DFT results

At the optB86b-vdW level, Bi_Te in ordered GeS0.5Se0.25Te0.25 in Pm, no. 6 (1 in every 4 substituted) (remark: doubtful: it includes the strain energy of another functional's geometry) shows a substitutional energy of 1.1 eV. According to DFT-PBEsol, Sn substituting for P in Na4HgP2 in R-3m (1 in 8) has a substitutional energy of 1.4 eV. At the revTPSS level, Ru_Co in CoNiSi4 in P4/mmm, no. 123 (1 in every 4 substituted) (remark: doubtful: it includes the strain energy of another functional's geometry) shows a substitutional energy of 1.0 eV. According to DFT (r2SCAN), Sr_Ca in calcium disilicide in C2/m, no. 12 (1 in every 12 substituted) has a substitutional energy of 0.3 eV. According to r2SCAN+SOC, Sc_Ti in titanium monoboride in Pnma, no. 62 (1 in every 16 substituted) (remark: doubtful: it includes the strain energy of another functional's geometry) has a substitutional energy of 1.1 eV. According to DFT-PBEsol, Ag_Li in B1 lithium fluoride (1 in every 16 substituted) has a substitutional energy of 5.6 eV. According to DFT-PBEsol, Hf_Ta in ordered Ta0.5Nb0.5N in Cmc21, no. 36 (1 in every 8 substituted) has a substitutional energy of -0.3 eV. At the DFT (LDA) level, S_N (site 3 of 4) in germanium nitride in P31c, no. 159 (1 in every 16 substituted) (remark: doubtful: it includes the strain energy of another functional's geometry) shows a substitutional energy of 3.4 eV.